First-principles data

rhombohedral Bi2Se3 [R-3m]
functional: r2SCAN+rVV10
Bi s character of the valence band edge: 10 %

Be$_3$CH$_2$ [P-62m, #189]
functional: HSE06
theoretical E$_g$^dir: 2.33 eV

Be$_4$In$_5$Ir$_3$S$_{16}$ [P2$_1$/c, #14]
functional: r2SCANh
theoretical VBM–CBM gap: 2.24 eV

Rb$_5$TlO$_4$ [P-1, #2]
functional: r2SCAN
formation energy: -1.19 eV per atom

BaLaNiO$_4$ [P4/mmm, #123]
functional: r2SCAN
remark: the magnetic order is undecided
maximum local moment m$_{max}$: 1.15 Bohr magnetons
saturation magnetisation μ_0M_s: 0.03 T
magnitude of the spin polarisation P at the Fermi energy: 36 %
lowest energy among non-FM spin configurations, referenced to FM: 0.0 meV per magnetic atom

Fe$_6$GaGe [P4/mmm, #123]
functional: r2SCAN
formation energy: -0.10 eV per atom

CsClO4 [P42/nmc]
functional: r2SCAN
magnetic moment per atom: 0.00 μ_B/atom

KU$_2$O$_6$ [P4/nmm, #129]
functional: r2SCAN+U
density: 6.68 g/cm3
signed distance to the hull of all other phases (positive above): 33 meV/atom

CsInF$_3$ [Fm-3m, #225]
functional: r2SCAN
V/N: 20.7 Å^3/atom

KNbV$_2$O$_8$ [Pnma, #62]
functional: r2SCAN+rVV10
V/N: 14.5 Å^3/atom

LiCuS [P6$_3$/mmc, #194]
functional: r2SCAN+rVV10
V/N: 14.5 Å^3/atom

MgZrF$_6$ [R-3, #148]
functional: HSE06
theoretical E$_g$^dir: 9.40 eV

LiY$_2$PO$_6$ [P2$_1$/c, #14]
functional: HSE06
theoretical E$_g$^dir: 7.21 eV

LiNi3O6 [R3]
functional: r2SCAN+U
magnetic moment per atom: 0.10 μ_B/atom

CaSc$_2$F$_8$ [C2/m, #12]
functional: r2SCAN
magnetic moment per atom: 0.00 μ_B/atom

BaGaSn [P3m1, #156]
functional: r2SCAN+rVV10
V/N: 31.4 Å^3/atom

VMo$_3$Si$_8$ [P4/mmm, #123]
functional: r2SCAN
V/N: 13.2 Å^3/atom

Al$_4$AsP$_3$ [Pm, #6]
functional: HSEsol
magnetic moment per atom: 0.00 μ_B/atom

YPtSn [F-43m]
functional: r2SCAN
V/N: 24.2 Å^3/atom

K5Ni2F12 [R3m]
functional: r2SCAN+U
maximum local moment m$_{max}$: 2.22 Bohr magnetons
saturation magnetisation μ_0M_s: 0.11 T

Na$_6$O(CO$_3$)$_2$ [P-3, #147]
functional: PBE
formation energy: -1.58 eV per atom

MnNbWO$_6$ [P4$_2$nm, #102]
functional: r2SCAN+U
density: 6.77 g/cm3
signed distance to the hull of all other phases (positive above): 20 meV/atom

Ni$_2$Rh [Immm, #71]
functional: PBE
magnetic moment per atom: 0.78 μ_B/atom

LuAuO$_2$ [R-3m, #166]
functional: r2SCANh
theoretical E$_g$^dir: 3.52 eV
density: 10.76 g/cm3
signed distance to the hull of all other phases (positive above): 47 meV/atom